Calculated properties

ZrN(100) surface carrying 28.6 adsorbed oxygen atoms per nm², with no adsorbates beforehand, periodic surface cell, 0.84 nm² in area by r²SCAN+rVV10 (remark: a rebuilt layer, which a real surface needn't reach; from a provisional projection; its electronic state is in doubt; the slab may be too thin) -> baseline mean ICOHP per surviving Zr–N back bond, prior to modification, surface Zr that goes on to bond 5 added O -3.76 eV, avg. ICOHP (Zr–N back bonds, intact), after modification, surface Zr bound to 5 added O -3.31 eV
4H-SiC, defect pair of a phosphorus-on-silicon substitution and a vanadium-on-silicon substitution, 4H polytype, charge +1, spin 1/2, on the quasi-cubic site of Si and the quasi-cubic site of Si, about C1 symmetry, nucleus: Si with 4 C at 1.88 to 1.89 Å, 3.06 Å from the atom with the most spin by HSE06 (remark: the isotropic part lacks core polarization) -> Fermi-contact hyperfine coupling a for silicon-29 -30.6 MHz, ²⁹Si anisotropic hyperfine parameter b (with A∥ = a + 2b) -1.93 MHz
monoclinic ZrO2 in P21/c, Y on Zr's site next to a vacancy of O, charge +1, on the O site with 3 Zr at 2.05 to 2.16 Å, atom: Y with 6 O at 2.16 to 2.31 Å, part of the defect by r²SCAN ΔSCF (remark: such values missed their lab check, which had only other elements) -> ΔEB(Y 3d) relative to Y_Zr (q = -1) 0.80 eV, Y 3d initial-state CLS vs. Y_Zr (q = -1) 0.85 eV, final-state component of the Y 3d CLS (vs. Y_Zr with q = -1) -0.05 eV
amorphous InGaZnO4 (cooled at 3 K/ps), O atom (neighbours Ga at 1.87 Å (which has 4 O), Zn at 2.09 Å (4 O), In at 2.15 Å (5 O), In at 2.27 Å (6 O); 2.25 Å from the defect) at an O vacancy (charge +2; the missing O was bonded to 2 In, 1 Ga and 1 Zn; nearest metals In at 2.0 Å, Zn at 2.1 Å, Ga at 2.3 Å, In at 2.8 Å and In at 2.8 Å), 1 eV broadening, energy scale calibrated to ZnO's measured peak by r²SCAN with a full core hole (remark: such values missed their lab check; a learned potential made the glass; includes a lasting rearrangement of the glass) -> leading-edge position of the O K-edge XAS at σ_abs = 0.25 Mb 532.14 eV, centre of gravity of the oxygen K-edge X-ray absorption spectrum over 528–548 eV 538.44 eV, location of the 1st of 2 maxima in the O K-edge absorption cross-section 534.9 eV, position of the 2nd of 2 oxygen K-edge absorption peaks 538.5 eV
TiRu in Pm-3m, #221, K solute, element-rich limits at μi = μi(pure element) or where a vacancy formation energy reaches zero, other compounds neglected by optB86b-vdW on r²SCAN geometries (remark: the same calculation in r2SCAN missed its lab check; may not be converged with the cell's size; this route is in doubt) -> equilibrium activation energy Q for diffusion via Ti vacancies in the Ru-rich limit, measured from its lowest-energy site 4.53 eV, activation energy for Ti-vacancy-mediated diffusion at equilibrium under Ti-rich conditions, referenced to the most stable site 6.69 eV
amorphous HfO2 capacitor with Ti3AlC(001) electrodes, Al atom (bonded to 1 N at 2.07 Å and 5 Ti at 2.65 to 3.00 Å; bonded to the added N; in the electrode's outer plane) at interstitial N (0.3 Å outside the electrode's outer plane) in a stack by PBEsol ΔSCF on r²SCAN geometries (remark: atoms' shifts narrowly missed their lab check; one small model of the interface; the stack's own moments are left out; the frozen core made Al's shifts 12% off in test molecules) -> defect-induced shift in the Al 2p binding energy of the same atom 0.42 eV, initial-state contribution to the Al 2p core-level shift relative to the same atom without the defect 0.30 eV, final-state contribution to the Al 2p core-level shift relative to the same atom without the defect 0.12 eV
AlOs in Pm-3m, #221, zinc-on-aluminum substitution (Zn_Al), element-rich limits at μi = μi(pure element) or where a vacancy formation energy reaches zero, other compounds neglected by PBEsol on r²SCAN geometries (remark: not checked against measurements) -> solution energy of Zn under Os-rich conditions, relative to bulk Zn 0.96 eV, solution energy of Zn under Al-rich conditions, relative to bulk Zn 1.67 eV
ZrHfO4 in Pc, #7, sulfur-on-oxygen substitution (S_O), O site, 2 Hf + 1 Zr neighbours at a mean 2.11 Å, net moment 0 μB at charge +2 and 1 μB at charge +1, metastable form at charge +1 by HSE06 (remark: a lower electronic state was found; one charge is never the lowest (negative U); one vibration describes it poorly; such values missed their lab check) -> Huang–Rhys factor on the q = +2 potential energy surface, starting from the q = +1 structure 44, effective phonon energy ħΩ in charge state +2, along the +2/+1 configuration coordinate 58 meV, Huang–Rhys factor on the q = +1 potential energy surface, starting from the q = +2 structure 100, effective phonon energy ħΩ in charge state +1, along the +2/+1 configuration coordinate 26 meV
unsupported (001) nanosheet comprising 6 cationic layers of antipolar Pbca-HfO2, indexed to lattice parameters 10.0, 5.2 and 5.0 Å, clean slab, each 52 Å² surface cell containing 1 O vacancy and 2 Y on second-cation-layer Hf sites by r²SCAN+rVV10 (remark: not checked against measurements; includes a lasting rearrangement of the host; includes a move of the O vacancy to the surface) -> solution energy E_sol with respect to C-type Y2O3 and monoclinic HfO2 0.042 eV per Y, E_vac offset change vs. undoped film (dopant-side face − far face) -0.53 eV
CHCCHCHCC(ads) → CCCHCHCC(ads) + H(ads) on the Rh(100) surface by rev-vdW-DF2 (remark: this method missed its lab check) -> activation energy (Ea) relative to the adsorbed reactant state 0.78 eV
cubic Y2O3, silicon-hydrogen pair (Si_Y–H_i), charge +1, spin 1/2, on the Y site with 6 O at a mean 2.28 Å, about C1 symmetry, nucleus: O with 1 Si at 1.66 Å and 3 Y at 2.37 to 2.68 Å, 1.66 Å from the atom with the most spin by HSE06 (remark: this charge is never the stable one) -> Fermi contact hyperfine coupling a_iso of ¹⁷O -41.6 MHz, axial component of the ¹⁷O hyperfine tensor, (A∥ − A_iso)/2 -8.27 MHz, CQ(¹⁷O) -3.68 MHz, quadrupole asymmetry parameter 0.41, net unpaired spin inside the atomic Voronoi polyhedron 0.051 electrons, integrated s spin density inside the atomic PAW sphere 0.005 electrons
Te-site-doped ZnTe (F-43m) with 5.6×10²⁰ As atoms per cm³ (3.12% of that sublattice), neutral dopant superlattice, r2SCAN+rVV10 cell parameters of the undoped host by r2SCAN (remark: not checked against measurements) -> spin-orbit correction to the Fermi level's depth below the valence band maximum of the undoped host with rigid bands at the same hole density 0.132 eV
amorphous mixed oxide of indium, gallium and zinc in the atomic proportions 5:1:6, O atom (bonded to 2 In and 1 Zn; to 3 In and 1 Zn without the defect; 2.84 Å from the defect) at an O vacancy (charge +2; the missing O was bonded to 1 In and 2 Zn; nearest metals In at 2.2 Å, Zn at 2.7 Å, Zn at 2.8 Å, Zn at 2.8 Å and Zn at 3.0 Å) by r2SCAN (remark: not checked against measurements; a learned potential made the glass; includes a lasting rearrangement of the glass; without the cell's charged background, about 0.2 eV higher per unit of positive charge; with the core hole its sign may differ) -> O 1s binding energy shift in the initial-state approximation, relative to the O mean in the pristine film 0.04 eV, ΔEB(O 1s, initial state) with respect to the same site in the defect-free cell -0.04 eV
clean Cu(111) surface, surface Cu atom (bonded to H and 9 Cu; level with the adsorbate-free surface's top heavy atom; one of 3 alike) beside reacted SbH3 (split into H2Sb (on Cu) and H (on Cu)), adsorbed at a surface density of 1.14 × 10¹⁴ per cm² by RPBE ΔSCF on r²SCAN+rVV10 geometries (remark: its lab check passed, but had no case like this; other products may be lower) -> Cu 2p3/2 BE (vs. EF, one-point calibration to experiment) 932.70 eV, copper 2p3/2 core-electron binding energy shift (ΔCEBE) from the same level in the substrate -0.11 eV
Ir at the Σ5 symmetric tilt grain boundary with [001] tilt axis and (310) GB plane in bcc Mo, segregation site: most open Mo, boundary area per solute atom = 0.78 nm² by r2SCAN (remark: this method missed its lab check) -> E_seg relative to a substitutional site in bulk Mo (negative if bound) -0.72 eV
diamond(100)-(2×1), with one H on each dimer atom, etch step (*C)2(*CH)CH + HCl(g) → (*C)2CHCl + *CH2 (HCl breaking the C-C dimer bond), 1.01 nm² cell by r²SCAN+rVV10 (remark: the saddle covers only a later part of the step) -> ΔZPE‡ (relative to the adsorbed state) 0.09 eV, transition-state ZPVE relative to that of the separated reactants 0.10 eV